a-InGaZnO4 (cooling rate 3 K/ps), O atom (bonded to 2 In and 2 Zn at 2.02 to 2.19 Å), pristine, quenched model 2; DFT-r2SCAN (remark: such values missed their lab check; a learned potential made the glass); quadrupole coupling C_Q of ¹⁷O -2.91 MHz; field-gradient asymmetry η 0.52